Relaxed structures from a DFT study of these cases:
- N on O's site with added H near the interface of amorphous HfO2 on amorphous In2O3
- N on O's site near the interface of amorphous HfO2 on amorphous In2O3

They can include metastable forms and reference structures, such as a clean host or a free molecule. Learned potentials proposed many of the starting structures, and made any amorphous part.

A periodic cell (HHf40In52NO157, charge +6), relaxed in r2SCAN:
251
Lattice="11 0 0 0 11 0 0 0 26.2338" pbc="T T T"
O 10.848 9.369 0.014
O 9.55 6.877 0.23
Hf 7.739 7.979 0.248
Hf 5.919 5.126 0.326
O 4.261 6.269 0.34
In 2.305 5.507 0.427
O 5.794 9.29 0.412
In 9.652 0 0.617
O 0.984 0.77 0.617
O 7.658 0.84 0.665
O 9.942 3.906 0.665
O 2.502 3.506 1.02
In 4.111 8.123 1.201
O 2.517 9.54 1.17
In 5.799 0.245 1.515
In 0.526 2.715 1.515
O 7.284 6.393 1.54
O 8.493 9.305 1.647
O 3.861 1.235 1.719
In 0.624 8.348 1.697
In 8.013 2.78 1.884
In 9.716 5.513 1.979
O 9.725 1.526 2.146
O 2.226 6.959 2.052
O 5.429 4.418 2.182
In 2.189 0.124 2.536
O 0.559 4.498 2.814
O 6.42 1.857 2.865
In 4.024 3.03 2.869
O 10.584 7.095 3.053
O 4.981 7.527 3.083
O 0.446 9.934 3.218
O 8.333 4.432 3.278
O 1.248 1.791 3.391
In 6.421 5.915 3.364
In 7.569 9.199 3.457
O 5.71 10.18 3.476
In 1.783 6.049 3.832
In 10.227 0.744 3.967
O 3.058 4.372 4.395
O 7.675 7.425 4.477
O 2.949 10.407 4.526
In 4.319 8.789 4.572
In 6.197 0.905 4.721
O 4.29 2.004 4.738
In 1.014 3.417 4.738
O 8.218 10.769 4.715
In 9.773 6.895 4.926
O 10.033 2.603 5.084
O 6.295 5.014 5.236
O 2.458 7.604 5.18
In 1.141 9.453 5.299
In 8.329 3.786 5.45
O 0.425 5.436 5.454
O 10.821 0.102 5.811
In 4.712 3.776 5.877
O 10.408 8.494 6.017
O 6.815 2.447 6.087
In 3.155 0.767 6.309
O 8.801 5.7 6.272
O 5.038 7.949 6.373
In 6.821 6.643 6.506
In 9.056 10.013 6.549
O 5.273 10.983 6.522
O 1.62 2.387 6.589
In 3.071 6.73 7.025
In 10.659 1.778 7.148
O 1.921 10.112 7.178
O 4.555 5.295 7.393
O 7.67 8.531 7.38
O 4.197 2.377 7.476
In 10.64 5.217 7.472
O 9.422 3.465 7.55
In 5.753 9.395 7.847
O 9.158 0.57 7.925
In 6.171 1.589 7.903
O 1.749 5.12 8.011
In 2.683 3.341 8.524
O 7.398 5.84 8.532
O 10.635 7.116 8.461
O 2.383 7.681 8.727
In 0.766 9.087 8.657
In 8.641 7.539 9.035
O 3.483 0.279 9.055
O 5.081 7.712 9.139
H 4.078 7.779 9.098
O 6.687 10.932 9.068
O 6.442 3.135 9.319
In 5.54 5.313 9.341
In 8.47 3.919 9.431
N 4.18 10.308 9.385
O 1.219 2.165 9.477
O 9.714 9.345 9.619
O 10.428 4.754 9.753
In 1.211 6.185 9.838
In 8.614 0.202 9.944
O 3.962 4.127 10.134
O 9.238 2.145 10.576
O 1.253 9.9 10.572
O 4.14 9.993 10.594
In 2.009 0.74 10.815
In 0.142 3.169 11.025
O 7.718 7.728 10.959
In 5.281 2.664 11.151
In 5.218 8.096 11.246
O 3.197 7.306 11.334
O 7.722 4.479 11.357
O 5.568 6.033 11.413
O 0.262 7.258 11.375
O 1.572 4.845 11.527
O 3.618 1.577 11.679
In 9.553 8.509 11.75
O 6.694 1.397 11.984
In 3.594 5.39 12.033
O 8.677 10.458 12.011
In 1.782 8.579 12.107
In 8.229 2.815 12.455
In 7.456 6.176 12.527
O 0.917 1.655 12.552
O 10.174 3.806 12.859
In 10.993 5.698 12.867
O 4.571 3.74 12.997
O 5.733 8.897 13.067
In 6.833 10.642 13.131
O 9.297 6.974 13.29
O 0.046 9.133 13.284
In 2.889 2.488 13.414
O 3.081 9.164 13.586
In 10.039 10.904 13.624
O 9.142 1.707 13.999
O 3.913 6.12 14.123
O 7.085 3.472 14.213
O 1.538 3.95 14.199
O 6.604 6.12 14.453
Hf 10.998 2.708 14.586
O 8.753 9.446 14.645
O 3.563 1.066 14.719
O 0.694 6.475 14.661
Hf 5.386 4.429 14.821
Hf 4.452 8.188 14.786
In 2.155 10.504 14.883
O 6.785 0.45 15.079
O 0.402 0.629 15.075
Hf 10.354 8.067 15.152
Hf 2.353 5.561 15.5
Hf 7.861 2.275 15.683
O 9.607 3.69 15.658
O 6.201 8.522 15.725
O 1.13 8.857 15.689
O 3.538 3.899 15.819
O 3.817 9.785 16.104
O 9.16 6.566 16.21
Hf 4.86 0.69 16.276
O 5.848 2.641 16.346
O 3.287 7.239 16.291
Hf 7.114 6.887 16.393
Hf 7.995 10.087 16.467
O 9.07 0.845 16.552
O 0.824 2.49 16.57
O 5.684 5.411 16.66
O 9.957 9.349 16.877
Hf 9.336 4.791 17.32
O 1.694 5.095 17.342
Hf 0.016 0.829 17.416
Hf 2.186 8.555 17.397
O 8.008 3.272 17.527
O 6.218 10.755 17.468
O 3.603 1.23 17.69
Hf 2.489 3.156 17.658
O 7.741 8.387 17.725
O 1.457 10.461 17.818
Hf 6.187 4.029 18.009
O 0.592 7.503 18.127
O 7.589 5.668 18.216
O 4.312 3.56 18.523
O 10.558 4.472 18.801
Hf 9.845 8.63 18.806
O 8.44 10.372 18.817
O 1.414 1.7 18.935
O 9.999 1.565 19.06
Hf 6.518 9.684 19.13
O 3.086 9.067 19.19
Hf 2.848 0.161 19.388
Hf 1.162 5.836 19.374
O 5.777 7.86 19.361
O 2.06 3.899 19.635
O 3.089 6.294 19.553
O 9.009 7.19 19.893
O 4.909 10.716 19.914
O 6.11 4.419 20.088
Hf 0.16 2.929 20.154
Hf 7.089 6.396 20.197
O 10.461 9.871 20.254
Hf 8.898 0.556 20.457
Hf 4.042 3.662 20.514
Hf 3.971 7.688 20.496
O 7.17 1.76 20.635
O 0.479 7.377 20.673
O 3.608 1.693 20.803
O 7.158 10.198 21.081
O 0.226 4.864 21.231
O 8.376 5.094 21.244
O 1.874 10.731 21.217
O 9.525 2.441 21.408
O 5.419 6.609 21.44
Hf 5.588 0.743 21.542
Hf 0.788 9.065 21.739
Hf 7.408 3.47 21.834
Hf 9.853 6.477 21.806
O 1.024 2.401 21.999
O 3.13 4.667 21.977
O 7.739 7.548 21.997
O 2.731 8.08 22.054
O 5.337 2.825 22.165
O 9.313 0.048 22.407
O 9.978 8.433 22.649
Hf 2.472 1.048 22.792
O 4.234 10.88 22.763
Hf 8.052 9.458 22.899
Hf 1.293 4.363 23.028
O 6.423 4.761 23.232
Hf 10.229 1.696 23.306
O 0.659 6.404 23.261
Hf 6.346 6.8 23.341
O 6.755 0.32 23.519
O 8.236 2.864 23.616
Hf 4.396 4.35 23.604
O 6.149 8.835 23.67
O 0.818 0.494 23.843
O 2.925 2.784 23.801
O 9.215 6.123 23.828
O 4.423 6.438 23.781
O 1.087 8.925 23.887
Hf 2.563 7.28 23.982
O 10.83 3.524 24.124
O 2.491 5.166 24.53
Hf 4.969 10.233 24.57
Hf 10.461 7.653 24.704
O 8.608 8.828 24.833
O 3.121 0.414 24.883
O 9.304 1.041 25.031
Hf 7.332 1.626 25.033
In 9.113 4.435 25.016
O 3.434 8.874 25.018
O 6.776 6.55 25.338
Hf 1.654 10.181 25.449
O 4.846 3.765 25.484
O 5.434 0.965 25.67
O 1.247 7.156 25.782
In 3.521 2.164 25.926
O 7.408 3.573 26.156

A periodic cell (HHf40In52NO157, charge +6), relaxed in r2SCAN:
251
Lattice="11 0 0 0 11 0 0 0 26.2338" pbc="T T T"
O 10.923 9.481 0.094
Hf 7.664 7.983 0.24
O 9.553 6.937 0.297
Hf 5.884 5.099 0.367
O 4.275 6.319 0.373
O 5.814 9.307 0.416
O 1.409 1.002 0.505
In 2.306 5.607 0.475
In 9.485 10.885 0.545
O 7.648 0.845 0.589
O 9.909 3.935 0.724
O 2.513 3.627 0.988
O 2.562 9.599 1.188
In 4.161 8.171 1.252
In 5.851 0.332 1.525
In 0.577 2.778 1.475
O 7.193 6.452 1.536
O 3.996 1.331 1.729
O 8.409 9.281 1.693
In 8.217 2.83 1.832
In 0.675 8.447 1.772
O 9.902 1.419 2
In 9.774 5.628 2.033
O 2.294 7.074 2.128
O 5.371 4.402 2.223
In 2.253 0.246 2.482
In 3.743 3.156 2.846
O 0.597 4.648 2.753
O 6.832 1.749 2.882
O 5.17 7.659 3.133
O 8.332 4.545 3.224
O 10.657 7.213 3.198
O 0.454 10.107 3.214
O 1.694 2.115 3.264
In 6.471 5.845 3.376
In 7.38 9.07 3.458
O 5.658 10.275 3.48
In 9.957 0.676 3.937
In 1.731 6.186 3.907
O 3.02 4.538 4.429
O 7.741 7.357 4.523
O 2.934 10.522 4.479
O 9.986 2.673 4.615
In 4.291 8.88 4.577
In 6.28 0.955 4.685
O 4.443 2.173 4.656
In 0.916 3.486 4.693
O 8.198 10.608 4.766
In 9.82 6.993 5.109
O 2.43 7.79 5.221
O 6.322 4.977 5.276
In 1.102 9.628 5.269
In 8.411 3.755 5.396
O 0.424 5.478 5.518
O 10.752 0.268 5.788
In 4.586 3.977 5.817
In 3.275 1.006 6.076
O 7.087 2.302 6.063
O 10.492 8.627 6.187
O 8.847 5.617 6.317
O 5.051 7.996 6.342
O 1.696 2.507 6.468
In 6.863 6.609 6.498
O 5.248 10.999 6.495
In 9.002 10.104 6.693
In 3.098 6.97 7.121
O 1.995 10.504 7.117
In 0.033 1.651 7.435
O 4.234 2.519 7.374
O 4.451 5.415 7.403
O 7.765 8.391 7.362
O 9.604 3.226 7.482
In 10.637 5.133 7.567
H 2.533 9.877 7.627
In 6.149 1.585 7.768
In 5.876 9.357 7.813
O 1.744 5.241 8.135
O 10.167 10.961 8.326
O 7.323 10.923 8.415
In 2.791 3.488 8.526
O 7.374 5.638 8.516
O 10.486 7.038 8.547
O 2.087 8.052 8.533
In 0.285 9.119 8.738
O 3.701 0.351 9.025
O 5.433 7.767 9.137
In 8.479 7.355 9.157
O 1.275 2.196 9.331
O 6.462 2.933 9.256
In 5.468 5.567 9.34
In 8.392 3.765 9.363
N 4.41 10.425 9.445
O 10.255 4.667 9.757
In 1.254 6.37 9.86
O 9.456 9.1 9.908
In 8.743 0.089 10.024
O 4.027 4.221 10.103
O 9.264 2.046 10.55
O 1.139 9.968 10.56
O 4.172 10.045 10.61
In 2.07 0.746 10.711
In 0.15 3.159 10.969
In 5.39 2.82 11.14
O 7.643 7.488 11.099
O 3.022 7.271 11.151
In 5.131 8.08 11.171
O 7.405 4.239 11.349
O 0.178 7.23 11.429
O 3.665 1.687 11.514
O 1.521 4.835 11.461
O 5.448 6.046 11.487
O 6.656 1.327 11.902
In 9.375 8.365 11.942
In 3.507 5.397 12.044
In 1.667 8.608 12.068
O 8.568 10.383 12.123
O 0.997 1.7 12.424
In 8.237 2.685 12.43
In 7.362 5.97 12.571
O 10.131 3.743 12.816
In 10.977 5.633 12.88
O 4.537 3.754 13.018
O 5.614 8.869 13.036
In 6.658 10.639 13.098
In 2.889 2.441 13.314
O 10.953 9.046 13.348
O 9.227 6.776 13.372
O 2.998 9.104 13.537
In 9.896 10.775 13.767
O 9.143 1.658 14.001
O 3.822 6.129 14.1
O 7.066 3.391 14.195
O 1.527 3.917 14.168
O 6.542 6.018 14.491
O 3.582 1.019 14.634
Hf 10.993 2.67 14.562
O 0.658 6.408 14.698
O 8.7 9.262 14.724
Hf 4.398 8.137 14.756
In 2.135 10.47 14.844
Hf 5.359 4.326 14.857
O 0.401 0.602 15
O 6.777 0.395 15.063
Hf 10.351 7.978 15.229
Hf 2.328 5.521 15.51
Hf 7.85 2.226 15.677
O 9.6 3.634 15.659
O 6.132 8.438 15.721
O 1.118 8.833 15.706
O 3.505 3.859 15.842
O 3.778 9.757 16.068
Hf 4.829 0.644 16.252
O 5.824 2.602 16.328
O 9.132 6.503 16.261
O 3.263 7.198 16.304
Hf 7.071 6.832 16.406
O 9.072 0.779 16.517
Hf 7.968 10.026 16.491
O 0.82 2.434 16.553
O 5.651 5.349 16.696
O 9.953 9.321 16.92
Hf 9.315 4.732 17.331
Hf 0.003 0.796 17.428
O 1.663 5.058 17.356
Hf 2.181 8.53 17.402
O 6.188 10.711 17.449
O 7.981 3.212 17.524
O 3.57 1.192 17.655
Hf 2.47 3.129 17.664
O 7.704 8.345 17.725
O 1.437 10.431 17.844
Hf 6.171 3.978 18.037
O 0.583 7.476 18.127
O 7.567 5.613 18.24
O 4.297 3.496 18.545
O 10.537 4.447 18.818
Hf 9.851 8.605 18.841
O 8.416 10.344 18.817
O 1.403 1.684 18.939
O 9.989 1.541 19.052
Hf 6.495 9.664 19.135
O 3.094 9.052 19.191
Hf 2.838 0.143 19.388
Hf 1.14 5.815 19.386
O 5.757 7.843 19.375
O 2.045 3.885 19.65
O 3.067 6.278 19.56
O 8.985 7.173 19.909
O 4.907 10.736 19.88
O 6.081 4.405 20.108
Hf 0.15 2.912 20.165
Hf 7.073 6.38 20.207
O 10.439 9.868 20.274
Hf 8.884 0.539 20.459
Hf 4.019 3.649 20.536
Hf 3.95 7.668 20.508
O 7.163 1.754 20.619
O 0.446 7.385 20.671
O 3.58 1.678 20.815
O 7.146 10.177 21.087
O 0.213 4.865 21.246
O 1.857 10.716 21.213
O 8.358 5.088 21.272
O 9.519 2.421 21.399
Hf 5.582 0.73 21.53
O 5.405 6.607 21.452
Hf 7.381 3.459 21.832
Hf 9.838 6.475 21.83
Hf 0.773 9.063 21.762
O 1.014 2.401 22.008
O 3.118 4.669 21.994
O 7.733 7.535 22.019
O 2.707 8.071 22.062
O 5.316 2.792 22.178
O 9.302 0.044 22.411
O 9.963 8.431 22.674
O 4.246 10.808 22.702
Hf 2.486 1.042 22.774
Hf 8.05 9.45 22.913
Hf 1.284 4.364 23.053
O 6.386 4.741 23.228
Hf 10.231 1.694 23.304
O 0.648 6.417 23.28
Hf 6.332 6.777 23.352
O 6.745 0.315 23.496
O 8.232 2.879 23.598
Hf 4.365 4.343 23.644
O 6.196 8.81 23.734
O 0.825 0.493 23.835
O 2.879 2.796 23.812
O 4.41 6.442 23.8
O 9.22 6.143 23.874
O 1.073 8.931 23.911
Hf 2.554 7.289 23.996
O 10.81 3.53 24.144
Hf 4.984 10.249 24.549
O 2.472 5.191 24.555
Hf 10.457 7.666 24.741
O 3.17 0.404 24.765
O 8.657 8.898 24.895
O 9.293 1.061 25.013
Hf 7.299 1.652 24.999
In 9.089 4.436 25.031
O 3.435 8.888 25.023
O 6.795 6.494 25.334
Hf 1.713 10.211 25.441
O 4.811 3.75 25.513
O 5.423 0.968 25.639
O 1.236 7.201 25.823
In 3.422 2.126 25.955
O 7.405 3.579 26.149

A periodic cell (HHf40In52NO157, charge +6), relaxed in r2SCAN:
251
Lattice="11 0 0 0 11 0 0 0 26.2338" pbc="T T T"
O 10.864 9.372 0.029
O 9.521 6.794 0.132
Hf 7.739 7.989 0.244
Hf 5.936 5.14 0.311
O 4.253 6.26 0.322
O 5.837 9.312 0.384
In 2.297 5.502 0.463
In 9.687 0.014 0.638
O 1.011 0.778 0.624
O 7.711 0.851 0.658
O 9.902 3.834 0.676
O 2.543 3.491 1.023
In 4.137 8.138 1.125
O 2.552 9.567 1.176
In 5.857 0.255 1.506
In 0.551 2.71 1.517
O 7.338 6.376 1.522
O 8.528 9.312 1.624
O 3.908 1.22 1.73
In 0.687 8.381 1.705
In 8.118 2.777 1.841
In 9.744 5.513 1.919
O 2.267 6.987 2.051
O 9.793 1.483 2.229
O 5.452 4.47 2.177
In 2.241 0.133 2.553
O 0.61 4.548 2.727
O 6.5 1.894 2.802
In 4.081 3.055 2.798
O 10.503 7.165 2.918
O 5.051 7.582 2.992
O 8.381 4.433 3.269
In 6.449 5.949 3.345
O 0.557 9.932 3.282
O 1.332 1.817 3.396
In 7.688 9.253 3.466
O 5.827 10.235 3.487
In 1.925 6.13 3.869
In 10.391 0.72 4.069
O 3.06 4.384 4.302
O 7.697 7.448 4.433
In 4.389 8.825 4.491
O 3.025 10.493 4.61
In 6.372 0.981 4.669
O 4.499 2.186 4.677
In 1.041 3.47 4.676
O 8.418 10.772 4.731
In 9.792 6.924 4.799
O 2.629 7.666 5.12
O 10.157 2.597 5.172
O 6.272 5.077 5.253
O 0.458 5.492 5.314
In 8.403 3.774 5.36
In 1.276 9.36 5.386
In 4.557 4.05 5.829
O 0.098 0.092 5.95
O 10.446 8.462 5.937
In 3.388 1.013 6.072
O 7.125 2.343 6.058
O 8.838 5.677 6.134
O 5.186 8.08 6.271
In 6.916 6.727 6.438
O 5.383 0.095 6.459
O 1.773 2.394 6.51
In 9.241 10.026 6.591
In 10.822 1.819 7.289
In 10.634 5.263 7.26
O 7.8 8.563 7.327
O 4.324 2.545 7.372
O 4.235 5.442 7.401
O 2.065 9.216 7.351
In 3.339 7.406 7.477
O 9.571 3.499 7.689
In 6.253 1.645 7.812
In 5.902 9.474 7.774
O 9.377 0.505 8.027
O 1.439 4.872 8.158
O 7.395 5.778 8.417
In 2.71 3.337 8.45
O 10.497 6.955 8.492
O 3.333 0.318 8.743
O 5.211 7.766 8.873
In 0.711 8.781 8.895
In 8.539 7.481 9.033
O 6.745 10.988 9.026
In 5.459 5.319 9.128
N 4.066 10.355 9.07
O 6.469 3.177 9.188
O 2.28 7.375 9.317
O 1.165 2.12 9.373
In 8.455 3.883 9.472
O 9.679 9.206 9.705
In 0.921 5.905 9.904
In 8.648 0.121 9.981
O 3.966 3.992 10.082
O 10.133 4.78 10.334
O 3.975 9.995 10.255
In 2.04 0.684 10.64
O 9.213 2.06 10.633
O 1.183 9.873 10.664
O 7.657 7.626 10.931
In 5.25 8.085 10.909
In 5.508 2.816 11.134
In 0.112 3.043 11.076
O 5.486 5.973 11.147
O 7.374 4.184 11.422
O 3.834 1.382 11.543
O 0.278 7.199 11.468
O 1.561 4.724 11.603
In 9.484 8.389 11.804
H 4.32 0.628 11.907
In 3.57 5.317 11.883
O 3.506 7.415 12.028
O 6.642 1.305 12.05
O 8.675 10.382 12.065
In 1.752 8.535 12.158
O 1.159 1.639 12.347
In 7.318 6.039 12.405
In 8.227 2.672 12.541
O 5.679 8.922 12.743
O 4.528 3.623 12.917
In 10.872 5.595 12.88
O 10.136 3.657 12.954
O 9.133 6.799 13.218
In 6.834 10.538 13.223
In 2.839 2.469 13.405
O 10.942 9.004 13.351
O 3.023 9.268 13.638
In 10 10.802 13.709
O 9.108 1.617 14.107
O 3.737 5.784 14.052
O 6.252 6.147 14.205
Hf 4.383 7.819 14.186
O 7.072 3.469 14.281
O 1.453 3.867 14.253
O 3.665 1.055 14.643
Hf 10.904 2.702 14.725
O 0.556 6.397 14.715
O 8.672 9.393 14.727
Hf 5.264 4.319 14.806
O 0.443 0.668 14.974
In 2.179 10.545 14.954
O 6.785 0.429 15.141
Hf 10.303 8.016 15.239
O 5.828 8.445 15.37
Hf 2.255 5.508 15.493
Hf 7.797 2.273 15.762
O 9.534 3.699 15.759
O 3.462 3.814 15.847
O 1.023 8.943 15.75
O 3.186 7.291 15.991
O 8.946 6.554 16.13
Hf 6.9 6.989 16.212
Hf 4.81 0.674 16.347
O 5.788 2.659 16.372
O 3.582 10.012 16.484
O 9.126 0.859 16.62
O 0.793 2.465 16.647
O 5.63 5.415 16.551
Hf 8.021 10.131 16.559
O 9.801 9.097 16.99
Hf 2.288 8.589 17.307
Hf 9.201 4.881 17.363
O 1.729 5.101 17.385
O 7.242 8.479 17.511
O 6.278 10.942 17.542
Hf 10.989 0.87 17.571
O 7.933 3.303 17.595
Hf 2.469 3.145 17.698
O 3.546 1.307 17.756
Hf 6.12 4.095 17.998
O 0.681 7.452 18.08
O 1.203 10.334 18.073
O 7.457 5.745 18.202
O 4.265 3.654 18.54
O 10.511 4.537 18.788
O 8.492 10.252 18.855
O 1.364 1.692 19.02
Hf 10.158 8.662 18.973
O 9.925 1.625 19.11
Hf 6.501 9.707 19.126
O 3.074 9.023 19.207
Hf 1.179 5.848 19.337
Hf 2.811 0.136 19.409
O 5.746 7.916 19.479
O 3.116 6.238 19.623
O 2.018 3.9 19.665
O 8.985 7.297 19.807
O 4.878 10.742 19.905
O 6.098 4.436 20.091
Hf 0.112 2.991 20.18
Hf 7.069 6.437 20.178
O 10.481 10.007 20.431
Hf 8.873 0.549 20.501
Hf 4.021 3.717 20.529
Hf 3.951 7.683 20.538
O 0.426 7.517 20.592
O 7.162 1.789 20.661
O 3.6 1.726 20.811
O 7.139 10.239 21.086
O 0.209 4.941 21.227
O 8.371 5.143 21.21
O 1.925 10.736 21.258
O 9.508 2.482 21.437
Hf 5.556 0.786 21.512
O 5.413 6.568 21.463
Hf 7.405 3.508 21.828
Hf 9.825 6.54 21.783
Hf 0.821 9.113 21.828
O 1.008 2.448 22.018
O 3.108 4.693 22.007
O 7.742 7.585 21.974
O 2.718 8.087 22.097
O 5.324 2.87 22.167
O 9.249 0.114 22.468
O 9.977 8.474 22.674
Hf 2.483 1.094 22.798
O 4.249 10.92 22.773
Hf 8.031 9.49 22.915
Hf 1.276 4.416 23.033
O 0.661 6.461 23.246
Hf 10.234 1.74 23.321
O 6.441 4.772 23.264
Hf 6.356 6.808 23.324
O 6.76 0.311 23.562
O 8.237 2.884 23.616
Hf 4.398 4.37 23.614
O 6.138 8.841 23.655
O 0.828 0.504 23.83
O 2.933 2.806 23.824
O 9.203 6.144 23.772
O 4.429 6.452 23.794
O 1.102 8.942 23.933
Hf 2.577 7.287 24.029
O 10.822 3.576 24.143
O 2.475 5.184 24.548
Hf 4.997 10.266 24.567
Hf 10.458 7.668 24.7
O 8.61 8.845 24.841
O 3.141 0.426 24.883
Hf 7.365 1.643 25.032
In 9.095 4.484 25.014
O 9.348 1.093 25.061
O 3.456 8.884 25.053
O 6.755 6.588 25.335
O 4.854 3.779 25.486
Hf 1.669 10.215 25.465
O 5.46 0.992 25.686
O 1.24 7.152 25.805
In 3.555 2.169 25.921
O 7.408 3.595 26.138

A periodic cell (Hf40In52NO157, charge +5), relaxed in HSE06:
250
Lattice="11 0 0 0 11 0 0 0 26.2338" pbc="T T T"
O 10.886 9.378 0.067
O 9.542 6.837 0.189
Hf 5.95 5.137 0.315
O 4.279 6.277 0.323
Hf 7.768 7.974 0.257
In 2.333 5.511 0.417
O 5.809 9.345 0.383
In 9.69 0.008 0.647
O 1.04 0.793 0.632
O 7.724 0.841 0.662
O 9.927 3.853 0.673
O 2.533 3.511 1.012
In 4.137 8.147 1.125
O 2.561 9.57 1.2
In 5.86 0.279 1.516
In 0.56 2.712 1.524
O 7.324 6.369 1.526
O 8.501 9.31 1.649
In 0.694 8.402 1.747
O 3.914 1.26 1.753
In 8.141 2.775 1.841
In 9.766 5.511 1.937
O 2.233 6.954 1.99
O 9.808 1.48 2.223
O 5.435 4.483 2.182
In 2.246 0.153 2.56
O 6.545 1.886 2.8
In 4.041 3.103 2.81
O 0.582 4.519 2.759
O 10.563 7.129 2.97
O 5.068 7.64 2.98
O 8.402 4.423 3.254
In 6.414 5.989 3.338
O 0.557 9.967 3.268
O 1.341 1.837 3.398
In 7.655 9.274 3.488
O 5.817 10.273 3.503
In 1.832 6.139 3.823
In 10.395 0.724 4.071
O 3.019 4.426 4.312
O 7.685 7.463 4.432
In 4.351 8.848 4.485
O 3.021 10.549 4.641
In 6.367 1.028 4.668
O 4.513 2.269 4.681
In 1.026 3.475 4.696
O 8.424 10.777 4.735
In 9.76 6.935 4.829
O 2.558 7.754 4.893
O 10.153 2.593 5.178
O 6.232 5.123 5.224
In 8.421 3.795 5.337
O 0.428 5.484 5.333
In 1.276 9.365 5.395
In 4.504 4.147 5.841
O 0.107 0.095 5.937
O 10.429 8.485 5.913
O 7.16 2.369 6.049
In 3.403 1.085 6.059
O 8.816 5.674 6.144
O 5.163 8.154 6.273
O 5.39 0.183 6.456
O 1.758 2.397 6.522
In 6.854 6.733 6.461
In 9.245 10.034 6.587
In 10.822 1.817 7.295
In 10.644 5.257 7.281
O 7.791 8.577 7.321
O 4.307 2.642 7.37
O 4.392 5.575 7.405
O 2.037 9.069 7.351
O 9.591 3.501 7.716
In 3.428 7.453 7.654
In 6.246 1.721 7.791
In 5.926 9.555 7.755
O 9.449 0.466 8.043
O 1.48 4.879 8.155
O 7.38 5.812 8.411
In 2.67 3.289 8.524
O 10.491 6.937 8.508
O 3.259 0.336 8.633
O 5.218 7.919 8.898
In 0.709 8.742 8.935
O 6.791 0.062 8.97
In 8.532 7.495 9.026
N 4.042 10.442 8.999
O 6.471 3.165 9.243
In 5.518 5.234 9.177
O 1.138 2.1 9.414
O 2.284 7.365 9.416
In 8.482 3.86 9.514
O 9.682 9.203 9.71
In 0.938 5.87 9.922
In 8.662 0.13 9.979
O 3.967 4.039 10.056
O 3.961 10.114 10.177
O 10.187 4.734 10.327
O 9.204 2.059 10.645
In 2.039 0.664 10.699
O 1.197 9.856 10.666
O 7.68 7.63 10.923
In 5.194 8.117 10.923
In 5.353 2.658 11.125
In 0.111 3.007 11.125
O 5.476 6.023 11.129
O 7.446 4.262 11.404
O 3.639 1.55 11.515
O 0.264 7.193 11.464
O 1.58 4.718 11.618
In 9.475 8.399 11.806
In 3.591 5.308 11.892
O 6.668 1.35 12.026
O 3.495 7.409 12.058
O 8.636 10.375 12.059
In 1.739 8.521 12.162
In 7.313 6.077 12.391
O 0.984 1.554 12.458
In 8.202 2.73 12.541
O 5.67 8.923 12.745
O 4.564 3.641 12.919
In 10.852 5.605 12.862
O 10.138 3.681 12.971
In 6.75 10.599 13.147
O 9.134 6.821 13.222
In 2.864 2.392 13.289
O 10.938 9.02 13.335
O 2.988 9.248 13.659
In 9.981 10.805 13.69
O 9.111 1.619 14.076
O 3.751 5.781 14.06
O 1.527 3.795 14.24
O 6.276 6.125 14.203
Hf 4.363 7.819 14.196
O 7.081 3.459 14.289
O 3.606 1.076 14.694
Hf 10.953 2.659 14.679
O 0.558 6.368 14.689
O 8.705 9.367 14.735
Hf 5.27 4.309 14.793
In 2.156 10.541 14.956
O 6.777 0.404 15.105
O 0.386 0.607 15.071
Hf 10.299 8 15.223
O 5.822 8.409 15.377
Hf 2.257 5.476 15.475
Hf 7.817 2.245 15.742
O 1.016 8.912 15.747
O 9.572 3.644 15.751
O 3.496 3.844 15.897
O 3.174 7.267 15.992
O 8.958 6.52 16.126
Hf 6.91 6.964 16.195
Hf 4.804 0.663 16.333
O 5.804 2.629 16.369
O 3.568 9.997 16.471
Hf 8.02 10.097 16.536
O 9.104 0.825 16.626
O 0.82 2.46 16.631
O 5.667 5.392 16.55
O 9.795 9.064 16.996
Hf 9.222 4.84 17.335
Hf 2.281 8.576 17.292
O 1.711 5.088 17.375
Hf 0.001 0.859 17.525
O 7.245 8.452 17.506
O 6.273 10.9 17.519
O 7.943 3.282 17.568
Hf 2.489 3.141 17.68
O 3.558 1.288 17.763
Hf 6.137 4.069 17.988
O 0.682 7.444 18.096
O 1.209 10.33 18.058
O 7.482 5.705 18.213
O 4.286 3.626 18.551
O 10.513 4.513 18.787
O 8.485 10.225 18.866
O 1.371 1.678 19.001
Hf 10.148 8.638 18.972
O 9.941 1.59 19.101
Hf 6.504 9.687 19.11
O 3.078 9.014 19.195
Hf 1.178 5.827 19.324
Hf 2.808 0.124 19.395
O 5.755 7.896 19.482
O 3.109 6.234 19.619
O 2.028 3.884 19.654
O 8.978 7.282 19.83
O 4.884 10.721 19.904
O 6.11 4.412 20.094
Hf 0.122 2.964 20.163
Hf 7.077 6.413 20.178
O 10.484 9.983 20.427
Hf 8.884 0.527 20.496
Hf 4.03 3.691 20.526
Hf 3.954 7.674 20.523
O 0.412 7.495 20.595
O 7.171 1.769 20.68
O 3.61 1.703 20.813
O 7.139 10.224 21.093
O 0.211 4.917 21.221
O 8.37 5.129 21.235
O 1.928 10.723 21.262
O 9.529 2.445 21.431
Hf 5.561 0.758 21.502
O 5.417 6.562 21.46
Hf 7.393 3.496 21.832
Hf 9.831 6.525 21.792
Hf 0.817 9.097 21.821
O 1.022 2.433 22.014
O 3.115 4.668 22.003
O 7.749 7.558 22.006
O 2.718 8.087 22.081
O 5.327 2.855 22.164
O 9.259 0.088 22.468
O 9.979 8.45 22.682
Hf 2.499 1.083 22.793
O 4.267 10.927 22.791
Hf 8.033 9.473 22.926
Hf 1.28 4.402 23.012
O 0.68 6.458 23.215
Hf 10.247 1.715 23.314
O 6.431 4.761 23.268
Hf 6.337 6.802 23.328
O 6.779 0.278 23.598
O 8.242 2.864 23.616
Hf 4.392 4.356 23.615
O 6.139 8.83 23.667
O 0.849 0.501 23.836
O 2.945 2.791 23.829
O 9.257 6.111 23.814
O 4.418 6.441 23.791
O 1.094 8.944 23.93
Hf 2.568 7.289 24.009
O 10.835 3.55 24.128
O 2.478 5.173 24.526
Hf 5.008 10.261 24.595
Hf 10.472 7.652 24.705
O 3.158 0.424 24.907
O 8.626 8.834 24.852
Hf 7.379 1.625 25.04
In 9.117 4.434 25.006
O 3.443 8.887 25.048
O 9.366 1.085 25.069
O 6.776 6.58 25.336
O 4.848 3.785 25.497
Hf 1.676 10.215 25.471
O 5.47 1.006 25.698
O 1.247 7.132 25.752
In 3.56 2.171 25.933
O 7.427 3.587 26.147
